According to r2SCAN+rVV10, La$_3$Y$_2$Bi$_3$ (P6$_3$/mcm, No. 193) has a volume dependence of the magnetic moment, ∂ln m/∂ln V of 4.34 and an incompressibility K of 53.4 GPa.
According to DFT-r2SCAN, ZrNiZn2 (Pmmn) has a density of states at the Fermi level of 0.57 per eV per atom.